First-principles data

NH₂/NH-terminated β-Si₃N₄(101̄0) (4.5 NH₂/nm², 4.5 NH/nm²), etch step (*N)3SiF + HCl(g) → (*N)2SiClF + *NH (HCl breaking the Si-N back bond), cell area 1.32 nm² by r²SCAN+rVV10 (remark: charges from the smooth valence density) => Bader charge summed over all atoms from the incoming gas in the adsorbed-product configuration -0.32 e
clean GaP(001)-(2×4), heterodimer-terminated, reaction PH2C(CH3)3(g) → PHC(CH3)3* + H* (dissociative adsorption; PHC(CH3)3 goes to the Ga atom and H to the P atom) at the two atoms of one dimer (bare Ga and bare P), cell area 2.36 nm² by r²SCAN+rVV10 (remark: charges from the smooth valence density) => combined Bader charge of the gas-phase-derived atoms at the saddle point -0.05 e, Σq_Bader over the gas-derived atoms, products adsorbed -0.71 e
OH-terminated SiO₂(101) (α-cristobalite, single silanols, 4.9 OH nm⁻²), etch step (*O)3SiF + HF(g) → (*O)2SiF2 + *OH (HF breaking the Si-O back bond; biaxially strained by +4%), cell area 1.76 nm² by r²SCAN+rVV10 (remark: charges from the smooth valence density) => total QTAIM charge of the gas-derived atoms at the transition state -0.10 e, Bader charge summed over all atoms from the incoming gas in the adsorbed-product configuration -0.16 e
bare In₀.₅Ga₀.₅As(110) slab, etch step HCl(g) → Cl (on 1 In) + H (on 1 As) (HCl splitting its H-Cl bond, starting over In and As), cell area 1.46 nm² by r²SCAN+rVV10 (remark: the alloy is an ordered stand-in; charges from the smooth valence density) => Bader charge summed over all atoms from the incoming gas in the adsorbed-product configuration -0.82 e
bare diamond(100) with symmetric dimers (2×1), etch step NF3(g) → F (on 1 C) + NF2 (near the surface, with no covalent bond to it) (NF3 breaking its N-F bond), cell area 1.01 nm² by r²SCAN+rVV10 (remark: a structure isn't fully relaxed; r2SCAN+rVV10's magnetism here may be an artefact; charges from the smooth valence density) => Bader charge summed over all atoms from the incoming gas in the adsorbed-product configuration -0.69 e
clean (112̄0) surface of GaN, reaction PH3(g) → PH2* + H* (dissociative adsorption; PH2 goes to the Ga atom and H to the N atom) at two bonded surface atoms (bare Ga and bare N), cell area 1.14 nm² by r²SCAN+rVV10 (remark: charges from the smooth valence density) => combined Bader charge of the gas-phase-derived atoms at the saddle point 0.09 e, Σq_Bader over the gas-derived atoms, products adsorbed 0.13 e
clean InP(001)-(2×4), heterodimer-terminated, reaction Bi(CH3)3(g) → Bi(CH3)2* + CH3* (dissociative adsorption; Bi(CH3)2 goes to the In atom and CH3 to the P atom) at the two atoms of one dimer (bare In and bare P), cell area 2.77 nm² by r²SCAN+rVV10 (remark: charges from the smooth valence density) => combined Bader charge of the gas-phase-derived atoms at the saddle point -0.01 e, Σq_Bader over the gas-derived atoms, products adsorbed -0.49 e